Calculated properties

[r2SCAN meta-GGA] Ra2Pa2O7 (Imma, #74): shear modulus G = 50 GPa, elastic modulus = 131 GPa
[r2SCAN meta-GGA] Hf12Os9Ag5 (Cmmm, #65): shear modulus G = 78 GPa, elastic modulus = 204 GPa
[r2SCAN meta-GGA] vanadium diarsenide (C2/m, #12): shear modulus G = 102 GPa, elastic modulus = 242 GPa
[r2SCAN meta-GGA] Rb6Ta5V5O28 (Pm, #6): shear modulus G = 57 GPa, elastic modulus = 144 GPa
[r2SCAN meta-GGA] Pt3In5 (R-3m, #166): shear modulus G = 35 GPa, elastic modulus = 95 GPa
[r2SCAN meta-GGA] CdBe3Te4 (I-42m): shear modulus G = 31 GPa, elastic modulus = 78 GPa
[r2SCAN meta-GGA] α-silver vanadium trioxide (C2/c, #15): shear modulus G = 10 GPa, elastic modulus = 27 GPa
[r2SCAN+rVV10] Ba4Bi3 (I-43d, #220): shear modulus G = 14 GPa, elastic modulus = 36 GPa
[r2SCAN meta-GGA] MnIr2Be (Fm-3m): shear modulus G = 128 GPa, elastic modulus = 328 GPa
[r2SCAN meta-GGA] Zr4Fe6RuAl (P-3m1, #164): shear modulus G = 73 GPa, elastic modulus = 187 GPa
[r2SCAN+U] La24Cu7MnO48 (C2/m, #12): shear modulus G = 53 GPa, elastic modulus = 140 GPa
[r2SCAN meta-GGA] ordered RuGa0.5Al0.5 (Fm-3m, #225): shear modulus G = 112 GPa, elastic modulus = 288 GPa
[r2SCAN meta-GGA] FeNi2 (Pmma, #51): shear modulus G = 98 GPa, elastic modulus = 254 GPa
[r2SCAN meta-GGA] K3TeF (Pm-3m, #221): shear modulus G = 16 GPa, elastic modulus = 38 GPa
[r2SCAN meta-GGA] Ti4Fe9Ga3 (Pm-3m, #221): shear modulus G = 49 GPa, elastic modulus = 132 GPa
[r2SCAN meta-GGA] CaY3Ge3 (R3c, #161): shear modulus G = 36 GPa, elastic modulus = 90 GPa